We ran transition-state theory on r2SCAN+rVV10 on the reaction Ru(acac)2(CO)2 → Ru(acac)(CO)2* + acac* (Ru(acac)2(CO)2 = bis(acetylacetonato)dicarbonylruthenium) on bare Mo(110) surface (in-plane cell area 1.54 nm², pressure of the gas 10 Pa) (remark: this method missed its lab check on sticking probabilities; a higher saddle may lie on the way; a lower path may exist; a structure isn't fully relaxed; an unconfirmed saddle; the saddle may be that of another motion; with estimated vibrations) and found that its log10 of the rate constant of the reverse reaction in s⁻¹ at 250 °C is 4.2 and its log10 of the reactive sticking coefficient at 250 °C is 0.0.
When the reaction RuEt(CO)2* + H2 → RuH(CO)2* + C2H6 on amorphous HfO2 with 6.7 OH per nm², carrying the product of O-H* + RuCpEt(CO)2 → O-RuEt(CO)2* + CpH (in-plane cell area 1.19 nm², pressure of the gas 10 Pa) is calculated with transition-state theory on r2SCAN+rVV10 (remark: not checked against measurements; one patch of a glass that a learned potential made; the precursor's own reaction is doubtful), the log10 of the rate constant of the reverse reaction in s⁻¹ at 250 °C is 2.6 and the log10 of the reactive sticking coefficient at 250 °C is -6.8.
We ran transition-state theory on r2SCAN+rVV10 on the reaction [C6H6N]* + MoCl5 → Cl* + [C6H6N]MoCl4* at a full inhibitor layer of aniline (bound by aniline → C6H6N* + ½ H2; 3.9 per nm²) on bare Cu(100) surface (in-plane cell area 1.01 nm², pressure of the gas 10 Pa) (remark: not checked against measurements; from a constrained structure, not a true saddle; the top may be a constrained point on the way into the layer; with estimated vibrations) and found that its log10 of the rate constant of the reverse reaction in s⁻¹ at 400 °C is -2.8 and its log10 of the reactive sticking coefficient at 400 °C is -4.6.
When the reaction Ru(EtCp)2 → C14H17Ru* + H* (by C-H scission; Ru(EtCp)2 = bis(ethylcyclopentadienyl)ruthenium) on bare Ru(10-10) surface (in-plane cell area 0.92 nm², pressure of the gas 10 Pa) is calculated with transition-state theory on rev-vdW-DF2//r2SCAN+rVV10 (remark: this method missed its lab check on sticking probabilities; crowded by its periodic images; its electronic state is in doubt; r2SCAN+rVV10's magnetism here may be an artefact), the log10 of the rate constant of the reverse reaction in s⁻¹ at 250 °C is 6.8 and the log10 of the reactive sticking coefficient at 250 °C is 0.0.
We ran transition-state theory on r2SCAN+rVV10 on the reaction C3H9Si* → CH3* + C2H6Si* at a full inhibitor layer of (dimethylamino)trimethylsilane (bound by SiMe3(NMe2) → SiC3H9* + C2H6N*; 1.2 per nm²) on W(110), with half a layer of O in threefold hollows (2×1) (1.70 nm² cell) (remark: this method missed its lab check on layers' densities and losses; the products may lie far above their lowest places; with estimated vibrations) and found that its log10 of the rate constant of the reverse reaction in s⁻¹ at 250 °C is 0.6.
When the reaction MoCl5 → MoCl4* + Cl* at a full inhibitor layer of (dimethylamino)trimethylsilane (bound by SiMe3(NMe2) → SiC5H14N* + H*; 2.7 per nm²) on bare CoSi2(111) with the surface stacking sequence Si/Co/Si (in-plane cell area 1.10 nm², pressure of the gas 10 Pa) is calculated with transition-state theory on optB88-vdW//r2SCAN+rVV10 (remark: not checked against measurements; from a constrained structure, not a true saddle; includes a rearrangement of the surface; other bonds change too; the inhibitors move aside, over an unknown barrier; the top may be a constrained point on the way into the layer; with estimated vibrations), the log10 of the rate constant of the reverse reaction in s⁻¹ at 400 °C is 2.6.
When the reaction [C8H17O3P]H* + MoO2Cl2 → [C8H17O3P]MoO2Cl* + HCl at a full inhibitor layer of octylphosphonic acid (bound by OctPO3H2 + OH* → PC8H18O3* + H2O; 4.1 per nm²) on a-SiO2 with a surface OH coverage of 4.1 per nm² (in-plane cell area 1.45 nm², pressure of the gas 10 Pa) is calculated with transition-state theory on ωB97M-V//r2SCAN+rVV10 (remark: not checked against measurements; a chelated product may be lower; an unconfirmed saddle; one patch of a glass that a learned potential made; the slab has a lower form; with estimated vibrations), the log10 of the rate constant of the reverse reaction in s⁻¹ at 400 °C is 10.9.
When the reaction Cl* + Hf(NEtMe)4 → NEtMe* + HfCl(NEtMe)3 (Hf(NEtMe)4 = tetrakis(ethylmethylamido)hafnium) on Si(100)-(2×1), with one Cl on each dimer atom (1.18 nm² cell, gas at 10 Pa) is calculated with transition-state theory on optB88-vdW//r2SCAN+rVV10 (remark: r2SCAN+rVV10 missed its lab check on sticking probabilities; a lower path may exist), the log10 of the rate constant of the reverse reaction in s⁻¹ at 250 °C is 11.9 and the log10 of the reactive sticking coefficient at 250 °C is -12.6.